* cubic AlF3, vacancy on the fluorine sublattice: r²SCAN with HSE06 band edges (remark: The perfect crystal gains by a distortion that a defect or a carrier set off in another calculation, so it is probably unstable at 0 K, and these numbers are for the undistorted form) ZPL energy for hole capture by the 0 charge state 6.98 eV, relaxation energy E_rel (hole capture, initial charge 0) 2.65 eV, ⟨ħω⟩ (h⁺ capture, initial q = 0) 63 meV, lower limit on the Huang–Rhys factor for hole capture by a center of charge 0 42.1, classical nonradiative hole-trapping barrier (defect charge 0 before capture) 1.76 eV, vertical emission energy for radiative hole capture by the 0 state 4.33 eV
* RuZn3 (No. 139), (001) face, top layer half a plane of Zn, then Zn: DFT (r2SCAN) surface energy 1.64 J/m2
* SrAgAsO4 (No. 63), hydrogen at an interstitial site, chemical potentials set by the host's decomposition products: r²SCAN with HSE06 band edges formation energy with the Fermi level at midgap 0.84 eV
* Sr6Sc2Al4O15 (No. 5), strontium-site lithium, multiplicity 4, Wyckoff letter c, fractional position 0.17, 0.53, 0.5: r²SCAN with HSE06 band edges spectral width of the emission at T = 300 K (e⁻ capture, initial q = 0) 0.72 eV
* α-quartz SiO2 (No. 154), pair made of silicon-site germanium and interstitial oxygen: DFT (r2SCAN) E_b (isolated defects minus complex) for Ge_Si× + O_i× -> (Ge_Si–O_i)× 0.07 eV
* bixbyite In2O3 (Ia-3), Mg on In's site next to interstitial F: DFT (r2SCAN) (remark: Mg_In–F_i(0) can rearrange into a lower defect; Mg_In–F_i can rearrange into a lower defect) E(0/-1) - E_VBM 1.22 eV
* Zr6FeGa2 (P-62m), (10-10) surface, ending in Zr over Ga: DFT (r2SCAN) average surface stress (f_xx + f_yy)/2 (positive in tension) -0.4 N/m
* CaAgF3 (Pnma), (001) surface, ending in 2 F over F: DFT (r2SCAN) out-of-plane displacement of outer fluorine atoms (positive away from the slab centre) -0.40 Å
* Ir5ZnIn2B2 (No. 127): DFT (r2SCAN) Ir–B nearest-neighbor distance 2.17 Å, Ir–Zn nearest-neighbor distance 2.63 Å, In–B nearest-neighbor distance 2.65 Å
* rutile GeO2 (P42/mnm), vacancy of Ge next to interstitial H: DFT (r2SCAN) (remark: the host may rearrange around v_Ge–H_i(0); v_Ge–H_i can rearrange into a lower defect) E(0/-2) - E_VBM 0.36 eV
* wurtzite-stannite Cu2HgGeS4 (Pmn21), Li on Hg's site: hybrid DFT (HSE06) E(0/-1) - E_VBM 0.05 eV, E_CBM - E(0/-1) 1.13 eV
* ErFe4Al8 (I4/mmm), (101) surface, ending in ErFe2Al2 over Al and, on the other side, ending in Al over Al and Fe2Al2: DFT (r2SCAN) surface energy averaged over both terminations 1.88 J/m2, mean tensile surface stress averaged over in-plane directions 0.6 N/m